Simulation summary

| formula | space group | theory | result |
|---|---|---|---|
| cubic Y₄NiAl₁₂ | Im3̄m | r²SCAN | minimum Ni–Al interatomic distance 2.42 Å; smallest aluminum–aluminum separation d_min 2.84 Å; minimum Y–Al interatomic distance 3.03 Å |
| orthorhombic BaLaCoO₄ | P2₁2₁2₁ | r²SCAN+U | minimum Co–O interatomic distance 1.84 Å; minimum La–O interatomic distance 2.36 Å; minimum Ba–O interatomic distance 2.64 Å |
| KBe2AlF8 | R-3m | r²SCAN | minimum Be–F interatomic distance 1.48 Å; minimum Al–F interatomic distance 1.79 Å; minimum K–F interatomic distance 2.97 Å |
| orthorhombic CuZnF₄ | Cmmm | r²SCAN | minimum Cu–F interatomic distance 1.89 Å; minimum Zn–F interatomic distance 1.96 Å |
| orthorhombic Ta₂VRu₃ | Pmma | r²SCAN | minimum V–Ru interatomic distance 2.53 Å; minimum Ta–Ru interatomic distance 2.65 Å |
| Y5AgZn2 | I4/mcm | r²SCAN | smallest zinc–zinc separation d_min 2.51 Å; minimum Y–Zn interatomic distance 2.94 Å; minimum Y–Ag interatomic distance 3.15 Å |
| orthorhombic WRhIr₂ | Amm2 | r²SCAN | smallest iridium–iridium separation d_min 2.70 Å; minimum Rh–Ir interatomic distance 2.70 Å; minimum W–Ir interatomic distance 2.70 Å; minimum W–Rh interatomic distance 2.70 Å |
| ThMn12-type LaFe₁₂ | - | r²SCAN | smallest iron–iron separation d_min 2.38 Å; minimum La–Fe interatomic distance 3.11 Å |
| C36H28CuN2O2 | P-1 | r²SCAN+rVV10 | minimum H–C interatomic distance 1.08 Å; minimum C–O interatomic distance 1.29 Å; minimum N–C interatomic distance 1.31 Å; smallest carbon–carbon separation d_min 1.36 Å; minimum Cu–O interatomic distance 1.90 Å |
| monoclinic Co₂Ni₅Pd₅ | C2/m | r²SCAN | minimum Co–Ni interatomic distance 2.49 Å; minimum Co–Pd interatomic distance 2.55 Å; smallest nickel–nickel separation d_min 2.55 Å; minimum Ni–Pd interatomic distance 2.55 Å |
| hexagonal Sc₁₀Sb₃As₃ | P6̄2m | r²SCAN | minimum Sc–As interatomic distance 2.75 Å; minimum Sc–Sb interatomic distance 2.80 Å; smallest scandium–scandium separation d_min 2.81 Å |
| monoclinic Ta₂PdSe₄S₂ | C2/m | r²SCAN+rVV10 | minimum Pd–S interatomic distance 2.34 Å; minimum Pd–Se interatomic distance 2.46 Å; minimum Ta–S interatomic distance 2.49 Å; minimum Ta–Se interatomic distance 2.60 Å |
| monoclinic LaRuZn₃ | P2₁/m | r²SCAN | smallest zinc–zinc separation d_min 2.49 Å; minimum Ru–Zn interatomic distance 2.53 Å; minimum La–Ru interatomic distance 2.76 Å |
| NdNi2Sn2 | I4/mmm | r²SCAN | minimum Ni–Sn interatomic distance 2.49 Å; minimum Nd–Ni interatomic distance 3.41 Å |
| rhombohedral Co₃In₄ | R3̄m | r²SCAN | minimum Co–In interatomic distance 2.66 Å |
| cubic NpPu₃S₄ | Pm3̄m | r²SCAN | minimum Np–S interatomic distance 2.84 Å; minimum Pu–S interatomic distance 2.84 Å |
| monoclinic Ca₃Au₃Si | C2/m | r²SCAN | minimum Au–Si interatomic distance 2.47 Å; smallest gold–gold separation d_min 2.81 Å; minimum Ca–Au interatomic distance 3.03 Å |
| orthorhombic Sc₃Ni₂Si₃ | Cmcm | r²SCAN | minimum Ni–Si interatomic distance 2.29 Å; minimum Sc–Si interatomic distance 2.77 Å |
| tetragonal Sr₂Cu₃ZnGa₄ | P4̄m2 | r²SCAN | minimum Cu–Ga interatomic distance 2.51 Å; minimum Zn–Ga interatomic distance 2.53 Å; minimum Sr–Ga interatomic distance 3.28 Å |
| tetragonal FeGa₂O₄ | I4₁/amd | r²SCAN+U | minimum Ga–O interatomic distance 1.99 Å; minimum Fe–O interatomic distance 2.01 Å |
| Ca2NiPtSn4 | Amm2 | r²SCAN | minimum Ni–Sn interatomic distance 2.68 Å; minimum Pt–Sn interatomic distance 2.75 Å; minimum Ca–Ni interatomic distance 3.03 Å; minimum Ca–Pt interatomic distance 3.06 Å |
| monoclinic CeCdBr₆ | C2/m | r²SCAN+rVV10 | minimum Cd–Br interatomic distance 2.75 Å; minimum Ce–Br interatomic distance 2.75 Å |
| orthorhombic LiAuNpTe₃ | Cmcm | r²SCAN+rVV10 | minimum Au–Te interatomic distance 2.75 Å; minimum Li–Au interatomic distance 2.98 Å; minimum Np–Te interatomic distance 3.10 Å |
| tetragonal Zr₂Ni₂In | P4₂/mnm | r²SCAN | smallest nickel–nickel separation d_min 2.54 Å; minimum Zr–Ni interatomic distance 2.66 Å; minimum Ni–In interatomic distance 2.84 Å |